First-principles data

r2SCAN gives C54 RuAl2 (biaxially strained by +1% in the (100) plane, cell otherwise fixed) a mean distance to the nearest neighbour of 2.590 Å, a shortest distance from Al to its first shell of neighbours of 2.590 Å and a longest distance from Al to its first shell of neighbours of 2.753 Å.
revTPSS gives antiperovskite Cr3PtN (remark: not the ground state; doubtful) a volume of 11 Å³ per atom.
HSE06 predicts that cesium yttrium tin chloride (CsYSnCl6) (space group P312) (biaxially strained by -1.5% in the (0001) plane) has a calculated band gap of 4.8 eV.
HSE06 predicts that Al3PAsSb (space group Cm) has a mean electron mass of 0.32 electron masses.
HISS gives SrMgGaAl2 (space group Imm2) a calculated band gap of 0.0 eV.
r2SCAN gives zirconium lead oxide (Zr2PbO2) (space group I4/mmm) a volume of 16 Å³ per atom.
rSCAN predicts that In4PSb3 (space group R3m) has a density of states within about 0.2 eV of the Fermi level of 0.039 states/eV per atom.
r2SCAN predicts that thallium vanadium oxide (Tl3VO4) (space group Imm2) (-1.5% [100] uniaxial strain) has a lattice constant a of 5.792 Å, a lattice constant b of 8.280 Å, a lattice constant c of 6.532 Å, a density of 7.718 g/cm³, a mean distance to the nearest neighbour of 2.013 Å and a shortest distance from V to its first shell of neighbours of 1.707 Å.
r2SCAN+D3(BJ) predicts that PSF3 (space group Pmn21) (under 0.5 GPa) (remark: without LO-TO splitting) has a top optical phonon of 954 cm⁻¹.
HSE06+D3(BJ) predicts that W3MoS2Se6 (space group P3m1) (biaxially strained by +1.5% in the (0001) plane, cell otherwise fixed) has a calculated band gap of 0.7 eV.
SevenNet-l3i5 (machine-learned potential) gives Mg3Sc2Au2Zn (space group P-4m2) a bulk modulus of 75 GPa.
PBEsol predicts that lithium sodium copper oxide (LiNa2CuO2) (space group I4/mmm) has a shear modulus (Hill average) of 29.99 GPa, a Young's modulus (Hill average) of 75.47 GPa, an elastic constant C11 of 80.83 GPa, an elastic constant C12 of 20.88 GPa and an elastic constant C13 of 14.98 GPa.